Nb$_{2}$Ti$_{3}$Cu$_{2}$O$_{12}$ (space group No. 2) by r²SCAN → optical dielectric constant calculated with r2SCAN 5.70
Nd$_{2}$SrB$_{15}$H$_{2}$ (space group No. 139) by r²SCAN → K$_{0}$ 141 GPa
KAlSb4 (space group Pnma), temperature: 600, bands: hse06, carriers: electrons, doping: 19 by phonons at Γ and the response to a field (r2SCAN+rVV10) → low-frequency dielectric constant used as input to AMSET 13.0, effective polar-optical-phonon (POP) energy 17 meV
NbGaO$_{4}$ (space group No. 12) by r²SCAN → ΔH$_{f}$ -2.57 eV per atom